DFT results

HISS run on Zr2InAl (P4/mmm), +1% biaxial strain in the (100) plane, other dimensions held finished: softest optical mode frequency at q = 0 (negative if unstable) = 100.3 1/cm
DFT-PBEsol run on AgTaSe3 (No. 63) finished: softest optical mode frequency at q = 0 (negative if unstable) = 22.31 1/cm